{"compound": "a-In-Zn-O (cation ratio In:Zn = 1:3)", "system": "O atom (bonded to 2 In and 2 Zn; 3.92 Å from the defect) at an O vacancy holding one H (charge -1; as H on metal; the missing O was bonded to 3 In and 1 Zn; nearest metals In at 1.6 Å, In at 2.0 Å, Zn at 2.3 Å, In at 2.7 Å and In at 3.6 Å)", "method": "LAK on r2SCAN geometries", "remark": "such values missed their lab check; a learned potential made the glass; it may ionize in a larger cell; metals trap two of the electrons, and in HSE06 such forms are almost never as stable as charge +1", "quadrupole coupling C_Q of ¹⁷O [MHz]": -1.49}
{"compound": "amorphous form of In2O3", "system": "O atom (bonded to 3 In; 2.75 Å from the defect) (the lower in coupling of 2 such) at interstitial H (charge -1; as H on metal; nearest metals In at 2.1 Å, In at 2.2 Å, In at 2.4 Å, In at 2.5 Å and In at 3.2 Å)", "method": "r2SCAN", "remark": "such values missed their lab check; a learned potential made the glass; usually not the lowest form at this charge; includes a lasting rearrangement of the glass", "quadrupole coupling C_Q of ¹⁷O [MHz]": 5.23, "field-gradient asymmetry η": 0.47}
{"compound": "non-crystalline In–Ga–Zn oxide with [In]:[Ga]:[Zn] = 3:1:1", "system": "O atom (neighbours In at 2.12 Å (which has 4 O), In at 2.13 Å (4 O), In at 2.28 Å (6 O), In at 2.40 Å (6 O); 2.31 Å from the defect) at an O vacancy (charge +2; the missing O was bonded to 2 In and 2 Zn; nearest metals Zn at 2.1 Å, In at 2.2 Å, In at 2.4 Å, Zn at 3.1 Å and In at 3.8 Å)", "method": "r2SCAN", "remark": "such values missed their lab check; a learned potential made the glass", "quadrupole coupling C_Q of ¹⁷O [MHz]": 2.69, "field-gradient asymmetry η": 0.28}
{"compound": "non-crystalline In–Ga–Zn oxide with [In]:[Ga]:[Zn] = 2:1:1", "system": "O atom (bonded to 2 In and 1 Ga; 3.61 Å from the defect) at an O vacancy holding one H (charge +1; as H on metal; the missing O was bonded to 3 In; nearest metals In at 1.9 Å, In at 2.1 Å, In at 2.3 Å, In at 3.1 Å and Ga at 3.3 Å)", "method": "HSE06 on r2SCAN geometries", "remark": "such values missed their lab check; a learned potential made the glass", "quadrupole coupling C_Q of ¹⁷O [MHz]": 5.85}
{"compound": "non-crystalline In–Ga–Zn oxide with [In]:[Ga]:[Zn] = 1:3:2", "system": "O atom (bonded to 1 Ga and 3 Zn; 3.92 Å from the defect) at interstitial H (charge +1; as a hydroxyl; nearest metals Zn at 2.4 Å, In at 2.5 Å, Zn at 2.6 Å, Ga at 2.8 Å and Zn at 3.5 Å)", "method": "HSE06 on r2SCAN geometries", "remark": "such values missed their lab check; a learned potential made the glass", "quadrupole coupling C_Q of ¹⁷O [MHz]": -2.90}
{"compound": "amorphous form of Ga2O3", "system": "O atom (bonded to 3 Ga; 3.44 Å from the defect) at an O vacancy (charge 0; the missing O was bonded to 3 Ga; nearest metals Ga at 1.6 Å, Ga at 1.8 Å, Ga at 2.1 Å, Ga at 3.1 Å and Ga at 3.3 Å)", "method": "r2SCAN", "remark": "such values missed their lab check; a learned potential made the glass", "quadrupole coupling C_Q of ¹⁷O [MHz]": 6.20, "field-gradient asymmetry η": 0.33}
{"compound": "a-Ga-Zn-O (cation ratio Ga:Zn = 1:5)", "system": "O atom (bonded to 2 Ga and 1 Zn; 3.01 Å from the defect) at interstitial H (charge -1; as H on metal; nearest metals Zn at 1.6 Å, Ga at 1.7 Å, Ga at 3.1 Å, Zn at 3.2 Å and Zn at 3.4 Å)", "method": "LAK on r2SCAN geometries", "remark": "such values missed their lab check; a learned potential made the glass; usually not the lowest form at this charge", "quadrupole coupling C_Q of ¹⁷O [MHz]": 5.41}
{"compound": "a-Ga-Zn-O (cation ratio Ga:Zn = 1:1)", "system": "O atom (bonded to 1 Ga and 3 Zn; 3.43 Å from the defect) at an O vacancy (charge 0; the missing O was bonded to 2 Ga and 1 Zn; nearest metals Ga at 1.2 Å, Ga at 1.6 Å, Zn at 2.1 Å, Zn at 2.8 Å and Ga at 3.2 Å)", "method": "HSE06 on r2SCAN geometries", "remark": "such values missed their lab check; a learned potential made the glass", "quadrupole coupling C_Q of ¹⁷O [MHz]": 2.17}
{"compound": "non-crystalline In–Ga–Zn oxide with [In]:[Ga]:[Zn] = 2:1:2", "system": "O atom (bonded to 1 In and 3 Zn; 3.57 Å from the defect) at interstitial H (charge -1; as H on metal; nearest metals Zn at 1.6 Å, Ga at 2.9 Å, In at 3.0 Å, Zn at 3.0 Å and In at 3.5 Å)", "method": "HSE06 on r2SCAN geometries", "remark": "such values missed their lab check; a learned potential made the glass; usually not the lowest form at this charge", "quadrupole coupling C_Q of ¹⁷O [MHz]": 3.32}
{"compound": "non-crystalline In–Ga–Zn oxide with [In]:[Ga]:[Zn] = 4:1:1", "system": "O atom (of a hydroxyl; neighbours Ga at 1.91 Å (which has 4 O), In at 2.28 Å (5 O), In at 2.61 Å (6 O); H at 0.970 Å; 0.97 Å from the defect) at interstitial H (charge -1; as a hydroxyl; nearest metals Ga at 2.4 Å, In at 2.7 Å, In at 2.7 Å, In at 2.9 Å and In at 3.1 Å)", "method": "HSE06 on r2SCAN geometries", "remark": "such values missed their lab check; a learned potential made the glass; metals trap two of the electrons, and in HSE06 such forms are almost never as stable as charge +1; includes a lasting rearrangement of the glass", "quadrupole coupling C_Q of ¹⁷O [MHz]": -6.69, "field-gradient asymmetry η": 0.80}
{"compound": "amorphous In-Ga-Zn oxide (In:Ga:Zn = 1:2:1)", "system": "O atom (bonded to 2 In and 1 Ga; 3.21 Å from the defect) at an O vacancy with one H 3.9 Å away (charge -1; as H on metal; the missing O was bonded to 2 Ga and 1 Zn; the metals nearest to the vacant site are Ga at 1.3 Å, Ga at 2.1 Å, In at 2.1 Å, Ga at 3.3 Å and Ga at 3.4 Å)", "method": "HSE06 on r2SCAN geometries", "remark": "such values missed their lab check; a learned potential made the glass; metals trap two of the electrons, and in HSE06 such forms are almost never as stable as charge +1", "quadrupole coupling C_Q of ¹⁷O [MHz]": 4.86}
{"compound": "a-Ga-Zn-O (cation ratio Ga:Zn = 2:1)", "system": "O atom (bonded to 2 Ga and 1 Zn; 2.47 Å from the defect) at an O vacancy with two H 3.4 and 5.8 Å away (charge +2; as one H on metal and a hydroxyl; the missing O was bonded to 2 Ga and 1 Zn; the metals nearest to the vacant site are Ga at 1.7 Å, Ga at 2.0 Å, Zn at 2.2 Å, Ga at 3.3 Å and Zn at 3.4 Å)", "method": "r2SCAN", "remark": "such values missed their lab check; a learned potential made the glass; includes a lasting rearrangement of the glass", "quadrupole coupling C_Q of ¹⁷O [MHz]": 3.79, "field-gradient asymmetry η": 0.88}
{"compound": "a-In-Ga-O (cation ratio In:Ga = 2:1)", "system": "O atom (bonded to 3 In and 1 Ga; to 2 In and 1 Ga without the defect; 3.10 Å from the defect) at an O vacancy holding one H (charge -1; as H on metal; the missing O was bonded to 1 In and 2 Ga; nearest metals In at 1.5 Å, Ga at 2.1 Å, Ga at 2.1 Å, In at 3.2 Å and Ga at 3.4 Å)", "method": "HSE06 on r2SCAN geometries", "remark": "such values missed their lab check; a learned potential made the glass; the structure isn't a minimum in HSE06; it may ionize in a larger cell; metals trap two of the electrons, and in HSE06 such forms are almost never as stable as charge +1", "quadrupole coupling C_Q of ¹⁷O [MHz]": 3.00}
{"compound": "non-crystalline In–Ga–Zn oxide with [In]:[Ga]:[Zn] = 1:1:2", "system": "O atom (bonded to 2 Ga and 1 Zn; 3.07 Å from the defect) (the lower in coupling of 2 such) at an O vacancy holding one H (charge +1; as H on metal; the missing O was bonded to 2 Ga and 1 Zn; nearest metals Ga at 1.7 Å, Zn at 2.1 Å, Ga at 2.4 Å, Zn at 3.5 Å and Zn at 3.6 Å)", "method": "r2SCAN", "remark": "such values missed their lab check; a learned potential made the glass", "quadrupole coupling C_Q of ¹⁷O [MHz]": 5.01, "field-gradient asymmetry η": 0.61}
{"compound": "non-crystalline In–Ga–Zn oxide with [In]:[Ga]:[Zn] = 1:3:6", "system": "O atom (bonded to 1 Ga and 3 Zn; 2.81 Å from the defect) at an O vacancy with one H 2.9 Å away (charge -1; as H on metal; the missing O was bonded to 1 Ga and 3 Zn; the metals nearest to the vacant site are Zn at 1.7 Å, Ga at 1.7 Å, Zn at 1.7 Å, Zn at 2.6 Å and Zn at 2.9 Å)", "method": "LAK on r2SCAN geometries", "remark": "such values missed their lab check; a learned potential made the glass; metals trap two of the electrons, and in HSE06 such forms are almost never as stable as charge +1", "quadrupole coupling C_Q of ¹⁷O [MHz]": 2.19}
{"compound": "a-In-Zn-O (cation ratio In:Zn = 2:1)", "system": "O atom (bonded to 3 In and 1 Zn at 1.93 to 2.23 Å), undefected host, quenched structure no. 6", "method": "r2SCAN", "remark": "such values missed their lab check; a learned potential made the glass", "quadrupole coupling C_Q of ¹⁷O [MHz]": 1.90, "field-gradient asymmetry η": 0.84}
{"compound": "a-In-Ga-O (cation ratio In:Ga = 1:2)", "system": "O atom (bonded to 1 In and 2 Ga; 3.01 Å from the defect) at an O vacancy (charge +2; the missing O was bonded to 1 In and 2 Ga; nearest metals Ga at 2.1 Å, Ga at 2.2 Å, In at 2.9 Å, In at 3.3 Å and Ga at 3.4 Å)", "method": "LAK on r2SCAN geometries", "remark": "such values missed their lab check; a learned potential made the glass", "quadrupole coupling C_Q of ¹⁷O [MHz]": 4.47}
{"compound": "non-crystalline In–Ga–Zn oxide with [In]:[Ga]:[Zn] = 1:4:1", "system": "O atom (bonded to 3 Ga at 1.83 to 1.94 Å), undefected host, quenched structure no. 8", "method": "r2SCAN", "remark": "such values missed their lab check; a learned potential made the glass", "quadrupole coupling C_Q of ¹⁷O [MHz]": 5.86, "field-gradient asymmetry η": 0.28}
{"compound": "a-Ga-Zn-O (cation ratio Ga:Zn = 5:1)", "system": "O atom (bonded to 2 Ga and 1 Zn; 3.24 Å from the defect) at an O vacancy holding one H (charge +1; as H on metal; the missing O was bonded to 3 Ga; nearest metals Ga at 1.7 Å, Ga at 2.7 Å, Ga at 2.8 Å, Ga at 3.1 Å and Ga at 3.4 Å)", "method": "HSE06 on r2SCAN geometries", "remark": "such values missed their lab check; a learned potential made the glass", "quadrupole coupling C_Q of ¹⁷O [MHz]": 4.84}
{"compound": "non-crystalline In–Ga–Zn oxide with [In]:[Ga]:[Zn] = 5:1:6", "system": "O atom (bonded to 4 In; 3.71 Å from the defect) at an O vacancy with one H 3.2 Å away (charge -1; as H on metal; the missing O was bonded to 1 In, 1 Ga and 1 Zn; the metals nearest to the vacant site are In at 1.7 Å, In at 2.0 Å, In at 2.3 Å, Zn at 2.3 Å and Zn at 3.7 Å)", "method": "HSE06 on r2SCAN geometries", "remark": "such values missed their lab check; a learned potential made the glass; the structure isn't a minimum in HSE06; metals trap two of the electrons, and in HSE06 such forms are almost never as stable as charge +1", "quadrupole coupling C_Q of ¹⁷O [MHz]": -2.60}
{"compound": "amorphous In-Ga oxide (In:Ga = 1:5)", "system": "O atom (bonded to 3 Ga; 3.91 Å from the defect) at an O vacancy (charge 0; the missing O was bonded to 3 Ga; nearest metals Ga at 1.5 Å, Ga at 1.8 Å, Ga at 2.4 Å, Ga at 2.9 Å and In at 3.6 Å)", "method": "r2SCAN", "remark": "such values missed their lab check; a learned potential made the glass", "quadrupole coupling C_Q of ¹⁷O [MHz]": 4.07, "field-gradient asymmetry η": 0.73}
{"compound": "a-In-Ga-O (cation ratio In:Ga = 3:1)", "system": "O atom (bonded to 2 In and 1 Ga; 3.64 Å from the defect) at an O vacancy holding two H (charge 0; as two H on metals; the missing O was bonded to 2 In and 2 Ga; nearest metals Ga at 1.8 Å, In at 2.3 Å, Ga at 2.5 Å, In at 2.6 Å and Ga at 3.5 Å)", "method": "LAK on r2SCAN geometries", "remark": "such values missed their lab check; a learned potential made the glass", "quadrupole coupling C_Q of ¹⁷O [MHz]": 4.99}
{"compound": "non-crystalline In–Ga–Zn oxide with [In]:[Ga]:[Zn] = 2:1:3", "system": "O atom (bonded to 1 In, 1 Ga and 3 Zn at 1.90 to 2.50 Å), undefected host, quenched structure no. 4", "method": "r2SCAN", "remark": "such values missed their lab check; a learned potential made the glass", "quadrupole coupling C_Q of ¹⁷O [MHz]": 3.43, "field-gradient asymmetry η": 0.47}
{"compound": "amorphous In-Ga-Zn oxide (In:Ga:Zn = 2:3:1)", "system": "O atom (bonded to 1 In and 2 Ga; 3.01 Å from the defect) at an O vacancy (charge +2; the missing O was bonded to 1 In, 1 Ga and 1 Zn; nearest metals Zn at 2.3 Å, In at 2.4 Å, Ga at 2.6 Å, In at 3.0 Å and In at 3.2 Å)", "method": "r2SCAN", "remark": "such values missed their lab check; a learned potential made the glass; includes a lasting rearrangement of the glass", "quadrupole coupling C_Q of ¹⁷O [MHz]": 4.97, "field-gradient asymmetry η": 0.28}
{"compound": "a-In-Zn-O (cation ratio In:Zn = 1:5)", "system": "O atom (bonded to 1 In and 3 Zn at 1.94 to 2.23 Å), undefected host, quenched structure no. 3", "method": "r2SCAN", "remark": "such values missed their lab check; a learned potential made the glass", "quadrupole coupling C_Q of ¹⁷O [MHz]": -2.40, "field-gradient asymmetry η": 0.56}
{"compound": "a-In-Zn-O (cation ratio In:Zn = 1:2)", "system": "O atom (bonded to 3 In and 1 Zn; 3.52 Å from the defect) at interstitial H (charge -1; as a hydroxyl; nearest metals In at 2.4 Å, Zn at 2.5 Å, Zn at 2.5 Å, In at 2.6 Å and Zn at 3.4 Å)", "method": "LAK on r2SCAN geometries", "remark": "such values missed their lab check; a learned potential made the glass; it may ionize in a larger cell; metals trap two of the electrons, and in HSE06 such forms are almost never as stable as charge +1", "quadrupole coupling C_Q of ¹⁷O [MHz]": -2.36}
{"compound": "amorphous In-Zn oxide (In:Zn = 1:1)", "system": "O atom (bonded to 2 In and 2 Zn; 2.68 Å from the defect) at interstitial H (charge -1; as H on metal; nearest metals In at 1.9 Å, In at 2.0 Å, In at 2.6 Å, In at 3.2 Å and In at 3.5 Å)", "method": "r2SCAN", "remark": "such values missed their lab check; a learned potential made the glass; usually not the lowest form at this charge", "quadrupole coupling C_Q of ¹⁷O [MHz]": 2.74, "field-gradient asymmetry η": 0.50}
{"compound": "a-Ga-Zn-O (cation ratio Ga:Zn = 1:2)", "system": "O atom (bonded to 1 Ga and 2 Zn; 2.62 Å from the defect) at interstitial H (charge -1; as H on metal; nearest metals Ga at 1.7 Å, Zn at 1.7 Å, Ga at 2.6 Å, Zn at 2.9 Å and Zn at 3.3 Å)", "method": "HSE06 on r2SCAN geometries", "remark": "such values missed their lab check; a learned potential made the glass; usually not the lowest form at this charge", "quadrupole coupling C_Q of ¹⁷O [MHz]": 5.34}
{"compound": "amorphous In-Zn oxide (In:Zn = 5:1)", "system": "O atom (bonded to 3 In; 3.96 Å from the defect) at interstitial H (charge +1; as a hydroxyl; nearest metals In at 2.6 Å, In at 2.6 Å, In at 2.6 Å, In at 2.8 Å and In at 3.4 Å)", "method": "r2SCAN", "remark": "such values missed their lab check; a learned potential made the glass", "quadrupole coupling C_Q of ¹⁷O [MHz]": 5.36, "field-gradient asymmetry η": 0.31}
{"compound": "amorphous In-Ga-Zn oxide (In:Ga:Zn = 3:2:1)", "system": "O atom (bonded to 2 In and 2 Ga; 2.74 Å from the defect) at an O vacancy with two H 2.1 and 4.1 Å away (charge +2; as one H on metal and a hydroxyl; the missing O was bonded to 1 In and 2 Ga; the metals nearest to the vacant site are Ga at 2.4 Å, In at 2.5 Å, Ga at 2.6 Å, In at 3.2 Å and In at 3.3 Å)", "method": "HSE06 on r2SCAN geometries", "remark": "such values missed their lab check; a learned potential made the glass", "quadrupole coupling C_Q of ¹⁷O [MHz]": -3.05}
{"compound": "a-InGaZnO4 (cooling rate 270 K/ps)", "system": "O atom (bonded to 2 In and 2 Ga; 3.29 Å from the defect) at an O vacancy holding one H (charge -1; as H on metal; the missing O was bonded to 1 In, 1 Ga and 2 Zn; nearest metals Ga at 1.7 Å, Zn at 1.9 Å, In at 2.1 Å, Zn at 2.2 Å and Zn at 3.4 Å)", "method": "HSE06 on r2SCAN geometries", "remark": "such values missed their lab check; a learned potential made the glass; metals trap two of the electrons, and in HSE06 such forms are almost never as stable as charge +1", "quadrupole coupling C_Q of ¹⁷O [MHz]": 2.63}